* C5H16N2O11S2U (P-1): r2SCAN with spin–orbit coupling r²SCAN energy gap with spin-orbit interaction 2.23 eV
* MgTe (Pmmn): r2SCAN with spin–orbit coupling r²SCAN energy gap with spin-orbit interaction 2.87 eV [measured: MgTe (phase not stated): band gap = 3.6 eV]
* C4H14F4N2Si (P21/c): r2SCAN with spin–orbit coupling r²SCAN energy gap with spin-orbit interaction 7.78 eV
* RaNiO2 (Cmcm): r2SCAN with spin–orbit coupling r²SCAN energy gap with spin-orbit interaction 0.88 eV
* NaTl2NbSe4 (I-4): r2SCAN with spin–orbit coupling r²SCAN energy gap with spin-orbit interaction 1.92 eV
* NaLiS (P4/nmm): r2SCAN with spin–orbit coupling r²SCAN energy gap with spin-orbit interaction 3.85 eV
* Pb2CrO4(TeO3) (P21/c): r2SCAN with spin–orbit coupling r²SCAN energy gap with spin-orbit interaction 2.39 eV
* K3Sc3TiS8 (R-3m): r2SCAN with spin–orbit coupling r²SCAN energy gap with spin-orbit interaction 1.25 eV
* Th2Se5 (Pbcn): r2SCAN with spin–orbit coupling r²SCAN energy gap with spin-orbit interaction 1.04 eV
* Cs2RbK(TeO3)2 (P-3m1): r2SCAN with spin–orbit coupling r²SCAN energy gap with spin-orbit interaction 3.84 eV
* C9H5ClN2O2 (P-1): r2SCAN with spin–orbit coupling r²SCAN energy gap with spin-orbit interaction 2.67 eV
* LaInF6 (Fm-3m): r2SCAN with spin–orbit coupling r²SCAN energy gap with spin-orbit interaction 6.85 eV
* rhodium oxyhydroxide (Pmn21): r2SCAN with spin–orbit coupling r²SCAN energy gap with spin-orbit interaction 1.34 eV
* Cs2KTlF6 (C2/m): r2SCAN with spin–orbit coupling r²SCAN energy gap with spin-orbit interaction 4.56 eV
* NaInBr3 (R3): r2SCAN with spin–orbit coupling r²SCAN energy gap with spin-orbit interaction 2.00 eV
* Cs3Ac(AsO4)2 (P-3m1): r2SCAN with spin–orbit coupling r²SCAN energy gap with spin-orbit interaction 4.57 eV
* Li2NbO3 (C2/m): r2SCAN with spin–orbit coupling r²SCAN energy gap with spin-orbit interaction 0.77 eV
* ordered CsBr0.2Cl0.8 (I4/m): r2SCAN with spin–orbit coupling r²SCAN energy gap with spin-orbit interaction 5.10 eV
* Mg2Al2Te2Se3 (P-3m1): r2SCAN with spin–orbit coupling r²SCAN energy gap with spin-orbit interaction 2.08 eV
* K5AuO2Br2 (Pbam): r2SCAN with spin–orbit coupling r²SCAN energy gap with spin-orbit interaction 2.48 eV
* 2H-molybdenum diselenide: r2SCAN with spin–orbit coupling r²SCAN energy gap with spin-orbit interaction 0.99 eV [measured: band gap = 1.09 eV (indirect)]
* K2ZnGeS4 (I-4): r2SCAN with spin–orbit coupling r²SCAN energy gap with spin-orbit interaction 3.02 eV
* Na3POSe3 (Cmc21): r2SCAN with spin–orbit coupling r²SCAN energy gap with spin-orbit interaction 2.45 eV
* Ba3ScB9O18 (P63/m): r2SCAN with spin–orbit coupling r²SCAN energy gap with spin-orbit interaction 5.95 eV
* Na3Ca2PaO6 (C2/m): r2SCAN with spin–orbit coupling r²SCAN energy gap with spin-orbit interaction 3.64 eV
* C5H7FO4 (P21/c): r2SCAN with spin–orbit coupling r²SCAN energy gap with spin-orbit interaction 5.27 eV
* C17H14O (P-1): r2SCAN with spin–orbit coupling r²SCAN energy gap with spin-orbit interaction 1.95 eV
* KScSn2Br8 (P2/m): r2SCAN with spin–orbit coupling r²SCAN energy gap with spin-orbit interaction 2.26 eV
* YBiMg2O6 (R3): r2SCAN with spin–orbit coupling r²SCAN energy gap with spin-orbit interaction 2.38 eV
* Na2Hg2OsO6 (C2/m): r2SCAN with spin–orbit coupling r²SCAN energy gap with spin-orbit interaction 1.03 eV
* Cs2KInI4 (P2/m): r2SCAN with spin–orbit coupling r²SCAN energy gap with spin-orbit interaction 3.06 eV
* Tl2BeF4 (Pnma): r2SCAN with spin–orbit coupling r²SCAN energy gap with spin-orbit interaction 4.47 eV